## N-Nb₂O₅
r²SCAN+rVV10 results
average electron effective mass: 0.68 m0
lab value: Nb2O5 (α): electron mass 4 m_e (oxygen-deficient, n-type, Seebeck effect)

## MnZrTe₄ (P3̄m1)
hybrid DFT (HSE06) results
maximum local spin moment: 3.970 μB